Q: What does HISS give for a regular Ge-Ge bond with added F near the interface of nitrided GeO2 on Ge(001) (1.1 Å into the Ge from interface 2) (remark: one site in one model; shallow levels aren't counted; the passivant doesn't stay bonded at the defect)?
A: The equilibrium charge state at EF = E_VBM of Ge is 1 e and the stable defect charge at the n-type limit of the Ge gap (EF = E_CBM) is -1 e.

Task: estimate the HSE06 result for an O vacancy with added F near the interface of Al2O3 on Ge(001) (0.4 Å into the amorphous Al2O3 from interface 1, the upper (001) face of Ge against Al2O3) (remark: one site in one model; shallow levels aren't counted; includes a wider rearrangement of the stack; its depth differs with its charge).
Answer: equilibrium charge state at EF = E_VBM of Ge 1 e and stable defect charge at the n-type limit of the Ge gap (EF = E_CBM) -1 e